PBE0-D3(BJ) gives the gas-phase reaction Ru(Me-amd)3 → Ru(Me-amd)2 + Me-amd (Me-amd: N,N'-dimethylacetamidinato) (remark: not checked against measurements) a bond dissociation enthalpy (BDE) at 298 K of 268.0 kJ mol⁻¹ and a ΔS_rxn at 298 K and 1 bar of 206 J/(mol K). HSE06 predicts that Li incorporated on the Zr sublattice in ZrO2 (space group Pca21) (remark: a charge may not be stable; the host's gap may be too narrow) has a (+1/0) charge transition level above the VBM of 1.06 eV, a (+1/0) charge transition level below the CBM of 4.47 eV, a (0/-1) charge transition level above the VBM of 1.20 eV and a (0/-1) charge transition level below the CBM of 4.32 eV. r2SCAN predicts that an O atom (bonded to 1 In, 1 Ga and 1 Zn; 3.61 Å from the defect) at interstitial H (charge -1; as a hydroxyl; nearest metals Zn at 2.1 Å, In at 2.4 Å, Zn at 2.5 Å, Zn at 2.6 Å and Zn at 2.9 Å) in a-InGaZnO (In:Ga:Zn = 5:1:6) (remark: not checked against measurements; a learned potential made the glass; the structure isn't a minimum in HSE06; it may ionize in a larger cell; metals trap two of the electrons, and in HSE06 such forms are almost never as stable as charge +1; includes a lasting rearrangement of the glass; without the cell's charged background, about 0.2 eV higher per unit of positive charge; with the core hole its sign may differ) has an O 1s XPS binding energy shift (initial-state approximation) referenced to the mean of all O sites in the defect-free film of -0.12 eV and an O 1s BE shift (initial state only, same atom, defective minus pristine) of 0.08 eV. DD-PBE0 on HSE06 geometries predicts that a N-site vacancy complexed with the H interstitial in Si2N2O (space group Cmc21) (charge -1, spin 1/2, about C1 symmetry, nucleus: N with 3 Si at 1.71 to 1.81 Å, 1.81 Å from the atom with the most spin) (remark: this charge is never the stable one) has an a_iso(¹⁴N) of 38.5 MHz, a ¹⁴N dipolar HFCC A_dip (A∥ = A_iso + 2A_dip) of 2.27 MHz, a CQ(¹⁴N) of -2.25 MHz and a net spin within the atom's Voronoi cell of 0.060 electrons. r2SCAN-D4//ωB97X-D3(BJ) gives dissociative attachment of a free electron to an isolated VF molecule producing V and F⁻ (remark: not checked against measurements; a ground state's spin is unsure) a reaction threshold energy from thermochemistry at 0 K of 2.94 eV. scalar-relativistic MP2 gives an isolated pair of neutral N and Os atoms (lowest electronic state found, relative to the separate atoms) (remark: not checked against measurements; lacks spin-orbit coupling, which matters here) an interaction energy at a separation of 1.4 Å of -4.687 eV and an interaction energy at a separation of 1.5 Å of -6.165 eV. DD-RSH-CAM gives Rh incorporated on the Hf sublattice in monoclinic HfO2 (space group P21/c) a shortest Rh–O separation, defect charge -1 of 1.95 Å, a displacement of Rh from the lattice site in charge state -1 of 0.29 Å, a shortest Rh–O separation, defect charge -2 of 1.99 Å, a displacement of Rh from the lattice site in charge state -2 of 0.32 Å, a shortest Rh–O separation, defect charge -3 of 1.98 Å and a displacement of Rh from the lattice site in charge state -3 of 0.88 Å. CCSD(T)//ωB97X-D3(BJ) gives the gas-phase dissociative electron attachment e⁻ + SnMeBr → SnBr⁻ + CH3 (remark: not checked against measurements) a reaction threshold energy from thermochemistry at 0 K of 0.91 eV. a mean-field microkinetic model on RPBE//rev-vdW-DF2 (worse than guessing on published processes) predicts that thermal ALD of TiSi2 on Si-terminated C54-TiSi2(111) from Ti(N(CH3)2)2Cl2, then SiH3Cl (doses: 10 Pa for 2 s then 100 Pa for 10 s, with 5 s purges) (remark: this model missed its lab check; growth from the precursor alone may be false; the model has no sink for the precursor's carbon, so any that stays limits growth; some by-products' volatility is assumed; saturation is unsure, as dense layers rebuild the surface; no growth of TiSi2; that may be false, as this functional puts deposition too far uphill) has a net Si GPC at 100 °C of 0.00 atoms/nm², a net Ti GPC at 100 °C of 0.00 atoms/nm², a net Si GPC at 200 °C of 0.00 atoms/nm², a net Ti GPC at 200 °C of 0.00 atoms/nm², a net Si GPC at 300 °C of 0.00 atoms/nm² and a net Ti GPC at 300 °C of 0.00 atoms/nm². HSE06 gives C incorporated on the N sublattice complexed with the H interstitial in AlN (charge -1, spin 1/2, about Cs symmetry, nucleus: N with 4 Al at 1.87 to 1.90 Å, 2.62 Å from the atom with the most spin) (remark: this charge is never the stable one) an atomic p spin population ρp (PAW sphere) of 0.019 electrons. r2SCAN gives an O atom (bonded to 1 In and 2 Zn; 3.30 Å from the defect) at an O vacancy holding one H (charge +1; as H on metal; the missing O was bonded to 1 In, 2 Ga and 1 Zn; nearest metals Ga at 1.8 Å, Zn at 2.0 Å, Ga at 2.3 Å, In at 2.6 Å and In at 3.3 Å) in a-InGaZnO (In:Ga:Zn = 2:1:3) (remark: such values missed their lab check; a learned potential made the glass) a ¹⁷O quadrupole coupling constant (C_Q) of 5.47 MHz and an EFG asymmetry parameter η of 0.31. PBE0-D3(BJ)//ωB97X-D3(BJ) gives the gas-phase dissociation SH(NEtMe) → S(NEtMe) + H (remark: not checked against measurements) an energy required to break the bond at T = 0 K of 2.78 eV. LC-ωPBE-D3(BJ)/SMD//B3LYP-D4 predicts that the aqueous oxidation of the Ge-Si bond of Ge(GeH3)(SiH3)(OH)-SiH3 (a cluster model of SiGe) by peracetic acid (3 further explicit waters, etchant at 1 mol/L, multistep oxidation) (remark: this method missed its lab check; ωB97M-V's barriers for Ge and SiGe are far above those from measured etch rates) has a ΔG‡ at 25 °C (maximum rise in G from the reactants or any prior minimum) of 89.3 kJ mol⁻¹ and a log10 of the per-bond transition state theory rate in s⁻¹ at 25 °C in 1 M etchant of -2.8. HISS gives an ordinary Si-O bond in the near-interface region of a-SiO2 on a-InGaZnO4, model 2 (0.8 Å into the amorphous SiO2 from interface 2, total charge 0, reaction: Si-O + H2 → Si-H + H-O) (remark: one path at one site in one model; an end point may not be fully relaxed; more than one step, with one saddle converged; not checked against measurements) an activation energy of the reverse reaction of 0.30 eV. HSE06 on r2SCAN geometries predicts that an O atom (bonded to 1 In and 3 Zn; 3.10 Å from the defect) at an O vacancy (charge 0; the missing O was bonded to 2 In and 2 Zn; nearest metals Zn at 1.6 Å, In at 2.0 Å, Zn at 2.1 Å, In at 2.3 Å and Zn at 3.4 Å) in amorphous In-Zn oxide (In:Zn = 1:1) (remark: such values missed their lab check; a learned potential made the glass; it may ionize in a larger cell) has a ¹⁷O quadrupole coupling constant (C_Q) of 1.46 MHz. RPA@PBEsol on r2SCAN+rVV10 geometries gives a WSSe/MoSe2 heterobilayer with AbA CaC stacking (WSSe on top, S-W-Se from bottom to top) (site order bottom to top, uppercase = anion, coherently strained layers) (remark: not checked against measurements; sensitive to the layer spacing, which this method didn't relax) an energy measured from that of the AbA BcB registry of 4.31 meV per unit cell.